formula  space group  theory  result
VCr₂Si₆  C222, No. 21  r²SCAN  V 3d PDOS at EF (states/eV/V atom) 0.60; Cr 3d PDOS at EF (states/eV/Cr atom) 0.62; Si 3p PDOS at EF (states/eV/Si atom) 0.037
La₆FeGa₂  P6̄2m, No. 189  r²SCAN  La 5d PDOS at EF (states/eV/La atom) 0.63; La 4f PDOS at EF (states/eV/La atom) 0.079; Fe 3d PDOS at EF (states/eV/Fe atom) 0.49; Ga 4s PDOS at EF (states/eV/Ga atom) 0.011; Ga 4p PDOS at EF (states/eV/Ga atom) 0.42
ZnSi₂P₃  Imm2, No. 44  r²SCAN  Zn 3d PDOS at EF (states/eV/Zn atom) 0.005; Si 3p PDOS at EF (states/eV/Si atom) 0.19; P 3p PDOS at EF (states/eV/P atom) 0.092
Pd₁₂In₃Bi  P4/mmm, No. 123  r²SCAN  Pd 4d PDOS at EF (states/eV/Pd atom) 0.62; In 5s PDOS at EF (states/eV/In atom) 0.17; In 5p PDOS at EF (states/eV/In atom) 0.16; Bi 6s PDOS at EF (states/eV/Bi atom) 0.024; Bi 6p PDOS at EF (states/eV/Bi atom) 0.24